DFT results

We ran DFT-PBEsol on an ordered Ga₀.₅Al₀.₅P(112̄0) slab (P3m1, trigonal) (thickness t = 3.8 Å) and found that its surface energy is 0.7 J/m2.